r2SCAN+rVV10 gives phenol adsorbed on hydroxylated monoclinic ZrO2(-111), with 4.5 bridging OH per nm² (coverage 0.75 per nm², intact) (remark: at best metastable, as a reacted form is lower in r2SCAN+rVV10; a bond of the surface opens) a surface distortion energy of 0.34 eV, an adsorbate deformation energy of 0.18 eV, an adsorbate-surface interaction energy relative to the deformed fragments of -2.10 eV and a nonlocal correlation contribution to the adsorption energy (dispersion) of -0.41 eV. r2SCAN+rVV10 gives clean p(2×2) Ge(100) with tilted (buckled) surface dimers and adsorbed HCl (0.78 intact molecules per nm²) (remark: at best metastable, as a reacted form is lower in r2SCAN+rVV10) a surface distortion energy of 0.08 eV, an adsorbate deformation energy of 0.08 eV, an adsorbate-surface interaction energy relative to the deformed fragments of -0.57 eV, a nonlocal correlation contribution to the adsorption energy (dispersion) of -0.12 eV, a change in zero-point energy upon adsorption of 0.02 eV and a top harmonic vibrational wavenumber of the adsorbate of 1929 cm⁻¹. r2SCAN+rVV10 gives COS adsorbed on TiN(111) terminated by a NH monolayer that continues the N sublattice (1.08 intact molecules per nm²) (remark: an idealized termination; at best metastable, as a reacted form is lower in r2SCAN+rVV10) a surface distortion energy of 0.00 eV, an adsorbate deformation energy of 0.00 eV, an adsorbate-surface interaction energy relative to the deformed fragments of -0.23 eV, a nonlocal correlation contribution to the adsorption energy (dispersion) of -0.17 eV, a change in zero-point energy upon adsorption of 0.01 eV and a top harmonic vibrational wavenumber of the adsorbate of 2095 cm⁻¹. r2SCAN+rVV10 predicts that 1,3-dimethylimidazol-2-ylidene adsorbed on bare θ-TaN(0001), ending in Ta (coverage 1.12 per nm², intact) (remark: the surface is metastable, as it has a lower form) has a surface distortion energy of 0.17 eV, an adsorbate deformation energy of 4.73 eV, an adsorbate-surface interaction energy relative to the deformed fragments of -10.16 eV and a nonlocal correlation contribution to the adsorption energy (dispersion) of -0.76 eV. r2SCAN+rVV10 predicts that Zr(NEtMe)4 adsorbed on bare Ir(111) (0.63 intact molecules per nm²) has a surface distortion energy of 0.38 eV, an adsorbate deformation energy of 3.16 eV, an adsorbate-surface interaction energy relative to the deformed fragments of -7.50 eV and a nonlocal correlation contribution to the adsorption energy (dispersion) of -1.69 eV. r2SCAN+rVV10 gives Si(NMe2)4 adsorbed on α-cristobalite SiO2(101) with 4.9 single silanols per nm² (0.61 intact molecules per nm²) a surface distortion energy of 0.22 eV, an adsorbate deformation energy of 0.11 eV, an adsorbate-surface interaction energy relative to the deformed fragments of -1.32 eV and a nonlocal correlation contribution to the adsorption energy (dispersion) of -0.46 eV. r2SCAN+rVV10 predicts that Ru(EtCp)2 adsorbed on bare bixbyite Y2O3(111) (0.52 intact molecules per nm²) has a surface distortion energy of 0.08 eV, an adsorbate deformation energy of 0.09 eV, an adsorbate-surface interaction energy relative to the deformed fragments of -1.58 eV and a nonlocal correlation contribution to the adsorption energy (dispersion) of -0.61 eV. r2SCAN+rVV10 gives H2S on hydroxyl-covered wurtzite ZnO(0001), bridging OH density 5.6 nm⁻² (0.92 intact molecules per nm²) (remark: the slab has an unscreened polarization field; at best metastable, as a reacted form is lower in r2SCAN+rVV10; a bond of the surface opens) a surface distortion energy of 0.58 eV, an adsorbate deformation energy of 0.01 eV, an adsorbate-surface interaction energy relative to the deformed fragments of -1.08 eV, a nonlocal correlation contribution to the adsorption energy (dispersion) of -0.17 eV, a change in zero-point energy upon adsorption of 0.08 eV and a top harmonic vibrational wavenumber of the adsorbate of 2647 cm⁻¹. r2SCAN+rVV10 gives H2S adsorbed on fluorinated rutile SnO2(110), with 4.7 terminal F and 4.7 bridging F per nm² (coverage 0.78 per nm², intact) a surface distortion energy of 0.04 eV, an adsorbate deformation energy of 0.00 eV, an adsorbate-surface interaction energy relative to the deformed fragments of -0.54 eV, a nonlocal correlation contribution to the adsorption energy (dispersion) of -0.15 eV, a change in zero-point energy upon adsorption of 0.05 eV and a top harmonic vibrational wavenumber of the adsorbate of 2661 cm⁻¹. r2SCAN+rVV10 predicts that WF6 adsorbed on bare bixbyite-structured In2O3(111) (0.56 intact molecules per nm²) (remark: at best metastable, as a reacted form is lower in r2SCAN+rVV10) has a surface distortion energy of 1.59 eV, an adsorbate deformation energy of 4.09 eV, an adsorbate-surface interaction energy relative to the deformed fragments of -7.72 eV and a nonlocal correlation contribution to the adsorption energy (dispersion) of -0.42 eV. r2SCAN+rVV10 gives EtCpH adsorbed on bare Cu(111) (coverage 1.14 per nm², intact) a surface distortion energy of 0.11 eV, an adsorbate deformation energy of 0.23 eV, an adsorbate-surface interaction energy relative to the deformed fragments of -1.41 eV and a nonlocal correlation contribution to the adsorption energy (dispersion) of -0.63 eV. r2SCAN+rVV10 gives MeOH adsorbed on Mo(110), with half a layer of O in threefold hollows (2×1) (0.89 intact molecules per nm²) a surface distortion energy of 0.09 eV, an adsorbate deformation energy of 0.05 eV, an adsorbate-surface interaction energy relative to the deformed fragments of -1.16 eV, a nonlocal correlation contribution to the adsorption energy (dispersion) of -0.27 eV, a change in zero-point energy upon adsorption of 0.06 eV and a top harmonic vibrational wavenumber of the adsorbate of 3596 cm⁻¹.